Simulation summary

ordered Sc0.5Al0.5N (P4/mmm) was studied in rSCAN, where its formation energy equals -1.6 eV atom⁻¹. Within GGA-PBEsol, NaNbO3 (R3m) (+1.6% uniaxial strain along [0001], other dimensions held) is found to have an E_strain of 1.907 meV atom⁻¹ and a tension-positive uniaxial stress of 3.317 GPa. Sn3C2Ge (P3m1) was studied in PET-MAD-S 1.6 (machine-learned potential), where its isotropic shear modulus μ (Hill approximation) equals 45.77 GPa, its E_VRH equals 117.2 GPa, its elastic stiffness constant C11 equals 148.7 GPa, its elastic stiffness constant C12 equals 50.81 GPa, its elastic stiffness constant C13 equals 52.70 GPa and its elastic stiffness constant C33 equals 194.9 GPa. Within SevenNet-l3i5 (machine-learned potential), Mg2SnGeO6 (R3) is found to have an isotropic shear modulus μ (Hill approximation) of 79.02 GPa, an E_VRH of 201.7 GPa, an elastic stiffness constant C11 of 296.1 GPa, an elastic stiffness constant C12 of 122.7 GPa, an elastic stiffness constant C13 of 74.32 GPa and an elastic stiffness constant C33 of 236.2 GPa. Within r2SCAN+D3(BJ), molybdenum sulfoselenide (MoSeS) (P-3m1) is found to have a length of lattice vector a of 3.233 Å, a unit-cell edge length c of 25.34 Å, a ρ_calc of 5.994 g cm⁻³, a mean NN distance of 2.464 Å, a shortest center-to-vertex distance in the Se coordination polyhedron of 2.512 Å and a maximum distance from Se to its first-shell neighbors of 2.513 Å. thallium monoselenide (TlSe) (P6_3/mmc) (biaxial ε_∥ = +1%, (0001) plane) was studied in r²SCAN (remark: doubtful), where its E_strain equals 1.301 meV atom⁻¹. Ag2CuSn (Pmm2) was studied in r²SCAN, where its density of states within about 0.2 eV of the Fermi energy equals 0.257 states/eV per atom. HgZnSe2 (P63mc) was studied in r²SCAN, where its volume equals 26 Å³/atom. Within GGA-PBEsol, NbTiN2 (C2) (in the unit cell of HfTiN2) is found to have a density of states within about 0.4 eV of the Fermi energy of 0.463 states/eV per atom. Within LDA, NbWSSe3 (P3m1) (biaxial ε_∥ = -1%, (0001) plane) is found to have a calculated VBM–CBM gap of 0.0 eV. lead zirconate titanate 50/50 (Pb2ZrTiO6) (Pmm2) (Pm starting geometry) was studied in GGA-PBEsol, where its ρ_calc equals 7.936 g cm⁻³, its mean NN distance equals 2.036 Å, its length of lattice vector a equals 4.011 Å, its cell parameter along the b axis equals 7.940 Å, its unit-cell edge length c equals 4.268 Å and its shortest distance between lead and a neighbouring atom equals 2.475 Å. ferric niobate (FeNbO4) (Cmmm) was studied in GGA-PBEsol (remark: not the ground state; doubtful), where its density of states within about 0.2 eV of the Fermi energy equals 0.283 states/eV per atom, its near-E_F spin polarization equals -27.42 % and its maximum atom-resolved spin moment equals 3.887 μB. Within r²SCAN, GaAl2BAs4 (Pm) is found to have a conduction-band effective mass of 0.20 m₀. An ultrathin sheet of Sn2Ge2P2IBr (+0.75% in-plane biaxial strain) was studied in GGA-PBEsol, where its mean NN distance equals 2.601 Å, its vertical distance between the top and bottom atoms equals 9.064 Å, its shortest center-to-vertex distance in the P coordination polyhedron equals 2.388 Å and its maximum distance from P to its first-shell neighbors equals 2.695 Å. Within PET-OMat-S (machine-learned potential), TlCuZrN2 (P-4m2) is found to have an elastic stiffness constant C11 of 134.0 GPa, an elastic stiffness constant C12 of 93.27 GPa, an elastic stiffness constant C13 of 25.93 GPa, an elastic stiffness constant C33 of 66.45 GPa and an elastic stiffness constant C44 of -5.45 GPa. SnSSe (R3m) was studied in PET-OMat-S (machine-learned potential), where its volume equals 26 Å³/atom. Within WC, W2CuPt (Pmm2) is found to have a density of states within about 0.2 eV of the Fermi energy of 0.536 states/eV per atom and an average band velocity magnitude at E_F of 4.038 10⁵ m/s. Within PET-OMat-S (machine-learned potential), YZr2Ni3Al3 (Ima2) is found to have a volume of 17 Å³/atom. An ultrathin sheet of PdTa2S4Se2 (+1% in-plane biaxial strain) was studied in GGA-PBE, where its E_vac − E_F equals 5.5 eV. Within PET-OMat-S (machine-learned potential), InAl2P2As (P3m1) is found to have a bulk modulus K of 67 GPa. Within GGA-PBEsol, YSc5N6 (P-3m1) (+2.4% biaxial strain in the (0001) plane) is found to have a length of lattice vector a of 3.286 Å, a unit-cell edge length c of 15.55 Å, a ρ_calc of 4.541 g cm⁻³, a mean NN distance of 2.290 Å, a shortest center-to-vertex distance in the N coordination polyhedron of 2.281 Å and a maximum distance from N to its first-shell neighbors of 2.375 Å. Fe2Co2PtNi7 (Pmm2) ((001)-plane biaxial strain: +4.5%, cell clamped out of plane) was studied in GGA-PBE, where its magnetization M equals 1.2 μ_B/atom. In2SbBr (Cm) was studied in HSE06@PBE, where its calculated E_g^dir equals 0.683 eV. hcp elemental cadmium (biaxial ε_∥ = -3%, (0001) plane) was studied in GGA-PBEsol (remark: doubtful: the k-mesh, or the interpolation on it, may be too coarse), where its lowest Γ-point phonon frequency excluding acoustic modes (imaginary reported as negative) equals 41.29 1/cm. lutetium scandium oxide (LuScO3) (R3m) ([0001] axis strained uniaxially by -1.5%) was studied in PET-OMat-S (machine-learned potential) (remark: without LO-TO splitting), where its highest phonon wavenumber at q = 0 (without LO–TO splitting) equals 621 1/cm. Within LDA, GeSi3O8 (Cmmm) (+0.8% biaxial strain in the (001) plane) is found to have a volume of 8 Å³/atom. Within rSCAN, a sheet of CuF2 (+2.4% biaxial strain in its plane) is found to have an electron affinity of 6.5 eV. Within SevenNet-l3i5 (machine-learned potential), NaZnO4 (P2/m) is found to have a formation energy of -0.7 eV atom⁻¹. Ag2Co2AlGaO6 (Pmm2) (biaxial ε_∥ = -1.2%, (001) plane) was studied in CHGNet 0.3.0 (machine-learned potential) (remark: not the ground state; doubtful: it relaxed to a cell whose proportions differ from the given one's by over 8%), where its volume equals 12 Å³/atom. Within PET-OMat-S+D3(BJ) (machine-learned potential), YAlN2 (P3m1) is found to have an isotropic shear modulus μ (Hill approximation) of 28.97 GPa, an E_VRH of 80.69 GPa, an elastic stiffness constant C11 of 174.5 GPa, an elastic stiffness constant C12 of 82.85 GPa, an elastic stiffness constant C13 of 102.9 GPa and an elastic stiffness constant C33 of 211.8 GPa. Within HSE06@PBE, BaSrAs4O12 (P2/m) (in the unit cell of BaSrSb4O12) is found to have a calculated VBM–CBM gap of 2.8 eV. h-boron nitride (P6_3/mmc) (biaxial ε_∥ = -2.4%, (0001) plane) was studied in r²SCAN, where its conduction-band effective mass equals 0.55 m₀.